Calculated properties

- monoclinic Ca$_2$Ti$_5$O$_{12}$ (C2/m): r2SCAN net magnetic moment μ 0.00 μB per atom
- tetragonal CsRbCl$_2$ (P4/mmm): r²SCAN+rVV10 lowest optical phonon frequency at Γ 51 cm-1, top of the phonon spectrum at Γ with the LO–TO correction applied 173 cm-1
- Tl2CoBr4 (P21/m): PBEsol+DMFT at 600 K proportion of states on the magnetic ions at that gap's poorer edge 42 %
- NaCrGe2O6 (C2/c): PBE enthalpy of formation -1.76 eV atom⁻¹
- hexagonal LaPt$_5$ (P6/mmm): r2SCAN calculated VBM–CBM gap 0.00 eV; vs measured: band gap 0 eV (CaCu5 type, a metal, no gap)
- orthorhombic Ba$_4$CoO$_5$ (Cmcm): r2SCAN cell volume per atom 19.2 A^3/atom
- Ca6Pt3Sn (P63mc): PBE enthalpy of formation -0.74 eV atom⁻¹
- monoclinic CrVO(PO$_4$) (C2/c): r²SCAN+U net magnetic moment μ 0.00 μB per atom
- trigonal BiPoF (P3m1): r²SCAN+rVV10 exfoliation energy per unit area 23.6 meV/Å²
- HfIrH (Cmcm): r2SCAN density 16.04 g/cm^3, ΔE vs. competing phases 81 meV/atom, crystal binding energy relative to isolated atoms 5.92 eV atom⁻¹, DOS(E$_F$) 0.34 per eV per atom
- HgPdS2 (Pnnm): HSE06 calculated VBM–CBM gap 1.90 eV
- trigonal Cl6 K1 Ti3 (P-31m, trigonal): r²SCAN+rVV10 enthalpy of formation -1.78 eV atom⁻¹